First-principles data

When the H-transfer step from adsorbed SiH3F to the Mo(111) surface, SiH3F* → SiH2F* + H* is calculated with rev-vdW-DF2 (remark: it probably has a faster way to split), the TS Si···H distance (bond cleavage) is 2.09 Å, the magnitude of the imaginary frequency at the transition state in the rigid-slab approximation is 171 cm-1, the net Bader charge of the adsorbate at the transition state is -0.77 e and the ZPE correction to the forward barrier is -0.03 eV.
When the cleavage of adsorbed SiHCl into adsorbed SiCl and one H adatom on the Si-terminated (021) face of TiSi2 in the C49 structure (lattice constants ordered a < c < b) is calculated with rev-vdW-DF2, the TS Si···H distance (bond cleavage) is 2.17 Å, the magnitude of the imaginary frequency at the transition state in the rigid-slab approximation is 655 cm-1, the net Bader charge of the adsorbate at the transition state is -0.54 e and the ZPE correction to the forward barrier is -0.08 eV.
We ran rev-vdW-DF2 on SiH2CH3* → SiHCH3* + H* on the Si-terminated tetragonal MoSi2(112) surface (remark: the saddle has no imaginary mode on a rigid slab) and found that its TS Si···H distance (bond cleavage) is 1.82 Å, its net Bader charge of the adsorbate at the transition state is -0.34 e and its ZPE correction to the forward barrier is -0.02 eV.
When SiH3N(CH3)2* → SiH2N(CH3)2* + H* on Si-terminated CoSi2(111) with 16.1 Si/nm² preadsorbed (simulation cell of 1.12 nm² in the surface plane) is calculated with rev-vdW-DF2, the TS Si···H distance (bond cleavage) is 1.79 Å, the magnitude of the imaginary frequency at the transition state in the rigid-slab approximation is 398 cm-1, the net Bader charge of the adsorbate at the transition state is -0.48 e and the ZPE correction to the forward barrier is -0.11 eV.